At the DFT (PBEsol) level, tetragonal (P42/nmc) HfO2 with Eu on 18.8% of the cation sites and compensating vacancies on 4.69% of the O sites (stress-free, one quasi-random Hf26Eu6O61 cell) (remark: the same calculation in r2SCAN+rVV10 missed its lab check; the polar phase is strongly distorted; a more distorted form of the stress-free polar phase is lower; the tetragonal cell is distorted, and is tetragonal only on average; nearer to cubic than to tetragonal) shows an energy difference from the polar Pca2_1 phase, E − E(Pca2_1) of -92.7 meV per formula unit.